r2SCAN+D3(BJ) run on PoCl [C2/m, No. 12], +2.25% biaxial strain in the (001) plane, other dimensions held (remark: without LO-TO splitting) finished: ω_max(Γ) = 257 1/cm
r²SCAN run on Sn4SiGe5 [Cm, No. 8] finished: electronic DOS in a window of about ±0.4 eV centered on the Fermi energy = 0.040 states/eV per atom, highest Gamma-point phonon wavenumber of the calculated cell = 367.3 1/cm, mixing energy relative to Sn2Si3 and Sn2Ge3 in the C2/m structure = 4.814 meV/atom